Simulation summary

We ran GGA-PBEsol on AuCu2VSe4 (No. 111) and found that its enthalpy of formation is -0.39 eV/atom.

We ran SevenNet-l3i5 (machine-learned potential) on Ba2CaPbTe4 (No. 10) and found that its enthalpy of formation is -1.43 eV/atom.

When hexagonal barium fluoride is calculated with RPA@r²SCAN, the enthalpy of formation is -4.03 eV/atom. In the lab, BaF2 (Fm-3m) shows a formation enthalpy of -286.9 kcal/mol (single crystal, 298 K).

We ran GGA-PBEsol on Zr4C3N (Pm-3m) and found that its enthalpy of formation is -1.22 eV/atom.

We ran GGA-PBEsol on Pd2Te2SeS (No. 6) and found that its enthalpy of formation is -0.34 eV/atom.

When In4Te2SeS (No. 160) is calculated with vdW-DF-C09, the enthalpy of formation is -0.40 eV/atom.

When Mg6AlSn (No. 123) is calculated with LDA (remark: doubtful: it includes the strain energy of another functional's geometry), the enthalpy of formation is -0.08 eV/atom.

When Cd4SSe2Te (No. 160) is calculated with r²SCAN+SOC (remark: doubtful: it includes the strain energy of another functional's geometry), the enthalpy of formation is -0.59 eV/atom.

We ran r²SCAN on ZrAl2Ga (I4/mmm) and found that its enthalpy of formation is -0.53 eV/atom.

When TiAu4 (No. 87) is calculated with PET-OMat-S (machine-learned potential), the enthalpy of formation is -0.31 eV/atom.

When YPt2NiB (P4/mmm) is calculated with GGA-PBEsol, the enthalpy of formation is -0.65 eV/atom.

When La2Pd2PBiO2 (P4mm) is calculated with HSE06, the enthalpy of formation is -1.95 eV/atom.

When CoNiW2Sb4 (P-3m1) is calculated with SevenNet-l3i5 (machine-learned potential) (remark: doubtful: it relaxed to a cell whose proportions differ from the given one's by over 8%), the enthalpy of formation is 0.29 eV/atom.

We ran HSE06 on HfZr3Au2 (P4mm) and found that its enthalpy of formation is -0.45 eV/atom.

We ran r²SCAN+D3(BJ) on BiSb3Se6 (Pm) and found that its enthalpy of formation is -0.31 eV/atom.

We ran r²SCAN on CsHgSb (R3m) and found that its enthalpy of formation is -0.42 eV/atom.

When RbPCl6 (C2/m) is calculated with HSE06, the enthalpy of formation is -0.99 eV/atom.

When Nb2WAu2 (I4/mmm) is calculated with LAK, the enthalpy of formation is -0.07 eV/atom.

When Sc4La3GaO12 (No. 2) is calculated with GGA-PBEsol, the enthalpy of formation is -3.16 eV/atom.

We ran HSE06 on BaPdAlIn (No. 160) and found that its enthalpy of formation is -0.62 eV/atom.

When LaAgOS (lanthanum silver oxysulfide) (No. 67) is calculated with vdW-DF2, the enthalpy of formation is -2.28 eV/atom.

When Be2Hg2ZnS5 (I-4m2) is calculated with r²SCAN, the enthalpy of formation is -0.71 eV/atom.

We ran rVV10 on In4P2AsSb (I-42m) (remark: doubtful: it includes the strain energy of another functional's geometry) and found that its enthalpy of formation is -0.14 eV/atom.

We ran GAM on Ti6Si2C (P-62m) and found that its enthalpy of formation is -0.69 eV/atom.

When YLu3Co4 (No. 8) is calculated with MS-B86bl (remark: doubtful: it includes the strain energy of another functional's geometry), the enthalpy of formation is -0.15 eV/atom.

We ran HSE06 on Sn3Si2Ge2C3 (No. 8) and found that its enthalpy of formation is 0.52 eV/atom.

When NaCu2PSe4 (No. 121) is calculated with LDA, the enthalpy of formation is -0.32 eV/atom.

We ran rSCAN on LaLuCu2O2Se2 (No. 99) (remark: doubtful: it includes the strain energy of another functional's geometry) and found that its enthalpy of formation is -2.15 eV/atom.

When Ba2Sr2Mg4Si3Ge (No. 107) is calculated with r²SCAN, the enthalpy of formation is -0.51 eV/atom.

When CaBi2SnO6 (No. 146) is calculated with r²SCAN+D3(BJ)-ATM (remark: doubtful: it includes the strain energy of another functional's geometry), the enthalpy of formation is -1.89 eV/atom.

We ran HSE06 on LaCu4In (No. 65) and found that its enthalpy of formation is -0.25 eV/atom.

When TiAu5 (Cmmm) is calculated with AM05 (remark: doubtful: it includes the strain energy of another functional's geometry), the enthalpy of formation is -0.17 eV/atom.